First-principles data

compound	symmetry	system	functional	remark	result
a-InGaZnO (In:Ga:Zn = 1:2:1)	-	O atom (bonded to 1 In, 1 Ga and 1 Zn; 2.41 Å from the defect) at an O vacancy holding two H (charge +2; as one H on metal and a hydroxyl; the missing O was bonded to 2 In, 1 Ga and 1 Zn; nearest metals Zn at 2.0 Å, Ga at 2.1 Å, In at 2.5 Å, In at 2.9 Å and Ga at 3.2 Å)	DFT-r2SCAN	not checked against measurements; a learned potential made the glass; without the cell's charged background, about 0.2 eV higher per unit of positive charge; with the core hole its sign may differ	ΔE_B(O 1s, initial state) with respect to the pristine-film O average -0.37 eV; initial-state O 1s core-level binding energy shift relative to the same atom in the defect-free structure 0.05 eV
rutile GeO2	P42/mnm	Cu on Ge's site, in its lowest form at each charge	DFT-HSE06	the supercell may bias an open shell's anisotropy; it may have changed its form; not checked against measurements	Fermi level above E_V at which the stable charge state changes between -1 and -2, with -2% biaxial strain in the (001) plane 2.753 eV
gaseous Rh(CO)4	-	name: tetracarbonylrhodium	B2GP-PLYP-D3(BJ)//ωB97X-D3(BJ)	not checked against measurements	IE_v 7.60 eV; adiabatic ionization potential 6.76 eV; vertical electron affinity 2.29 eV; adiabatic EA 3.19 eV; anion vertical detachment energy 3.93 eV
AlH2(acetylacetonate) adsorbed on Al/Ni-terminated NiAl(110)	-	acac: acetylacetonate	RPBE//rev-vdW-DF2	the same calculation in rev-vdW-DF2 missed its lab check on binding energies	harmonic-oscillator adsorption free energy at 10 Pa, 200 °C 0.33 eV; harmonic-oscillator adsorption free energy at 10 Pa, 300 °C 0.61 eV; harmonic-oscillator adsorption free energy at 10 Pa, 400 °C 0.89 eV
bare tetragonal W2N(001), of the β-Mo2N type	-	surface N atom (bonded to 5 W; level with the surface's top heavy atom; one of 8 alike)	RPBE ΔSCF on r2SCAN+rVV10 geometries	its lab check passed, but had no case like this; the surface is metastable, as it has a lower form	binding energy E_b of the nitrogen 1s level with respect to the Fermi energy after calibration to one experimental line 398.36 eV; N 1s BE shift from the substrate signal -0.23 eV
dissociation of PbCl4 into PbCl3 and Cl in the gas phase	-	-	PBE0-D3(BJ)//ωB97X-D3(BJ)	not checked against measurements	0 K bond dissociation energy 2.48 eV
amorphous In-Ga oxide (In:Ga = 1:5)	-	Ga atom (neighbours O at 1.86, 1.89 and 1.89 Å; nearest metal Ga at 2.86 Å; 1.94 Å from the defect) with the most spin in its sphere at an O vacancy holding one H (charge 0; as H on metal; the missing O was bonded to 3 Ga; nearest metals Ga at 1.9 Å, Ga at 1.9 Å, Ga at 2.0 Å, Ga at 3.1 Å and Ga at 3.6 Å)	HSE06 on r2SCAN geometries	a learned potential made the glass; this form is never the stable one in HSE06	integrated s spin density within the atom's PAW sphere 0.202 electrons; atomic p spin population (PAW sphere) 0.151 electrons; local d spin magnetization in the PAW sphere 0.000 electrons
Pt2CuIn	P4/mmm	-	r2SCAN + Boltzmann transport with electron-phonon scattering	this method missed its lab check	a-axis phonon-limited resistivity at 295 K 8.87 uOhm cm; ρ_c(295 K), phonon-limited 5.23 uOhm cm; electron-phonon resistivity ρ_e-ph at 295 K (inverse of the orientationally averaged conductivity) 7.20 uOhm cm; EMFP at 295 K (ρλ product / phonon-limited resistivity) 21.0 nm
MgO	Fm-3m	interstitial O, in its lowest form at each charge	DD-r2SCAN	the supercell may bias an open shell's anisotropy; not checked against measurements	lowest principal value of the elastic dipole tensor for q = +1, E_F = E_VBM (positive = expansive) 11.1 eV; P_2 (principal elastic dipole components ordered P_1 ≤ P_2 ≤ P_3, positive = expansive), q = +1, E_F = E_VBM 14.4 eV; largest principal value of the elastic dipole tensor in charge state +1 with the Fermi level at the VBM (positive for lattice expansion) 18.9 eV
Al(Me-amd)(CH3)2 adsorbed on Rh(111)	-	Me-amd: N,N'-dimethylacetamidinate	detailed balance with unit sticking on rev-vdW-DF2	this method missed its lab check on binding energies; some starts fell apart, so it may be short-lived	log10 of the rate constant for desorption in s⁻¹ at 200 °C -4.5; log10 of the rate constant for desorption in s⁻¹ at 300 °C 0.0; log10 of the rate constant for desorption in s⁻¹ at 400 °C 3.1
Pca2_1 Hf0.5Zr0.5O2 (011) slab in vacuum (4 cation layers)	-	polar axis c, Hf and Zr in alternate planes, bare	one-shot HSE06 on r2SCAN+rVV10 orbitals and geometries	not checked against measurements	energy of the uncleaved crystal above the bulk monoclinic phase (space group P21/c) 66.1 meV per cation
gaseous MoCpH(CO)3	-	name: tricarbonyl(cyclopentadienyl)hydridomolybdenum	r2SCAN-D4//ωB97X-D3(BJ)	not checked against measurements	IE_v 8.06 eV; adiabatic ionization potential 7.78 eV; AEA (anion rearranges) 0.64 eV; anion VDE (rearranged anion structure) 1.81 eV